- pirquitasite (Ag2ZnSnS4) [I-4, no. 82]: AM05 average volume per atom 22.5 Å³ per atom
- AlB2P2As [I-4m2], +1.5% biaxial strain in the (100) plane: GGA-PBEsol (remark: without LO-TO splitting) highest phonon wavenumber at q = 0 (without LO–TO splitting) 679 cm^-1
- trigonal Hf1 Mo1 S6 Ta1 [P3m1, no. 156]: r2SCAN+D3(BJ) average volume per atom 19.6 Å³ per atom
- orthorhombic Au1 La1 O1 S1 [Cmme, no. 67]: MACE-MPA-0+D3(BJ) (machine-learned potential) formation enthalpy -2.15 eV/atom
- Ba4PBiO [I4mm]: HSE06 calculated minimum direct band gap 1.118 eV
- Rb2KNaPt2C4 [Cm]: r2SCANh average volume per atom 24.0 Å³ per atom
- tetragonal Al2 Co1 Ti1 [P4/mmm, no. 123]: LDA mean density of states in a window of roughly ±0.2 eV centred on EF 0.851 states/eV per atom, average electron speed at the Fermi level 3.074 10⁵ m/s, maximum local spin moment 0.000 Bohr magnetons
- trigonal Bi1 O6 Sb1 Sr1 [P312, no. 149], +3% axial strain along [11-20] at fixed cross-section: r²SCAN E_strain 8.594 meV atom⁻¹, uniaxial stress (+ tensile, − compressive) 5.909 GPa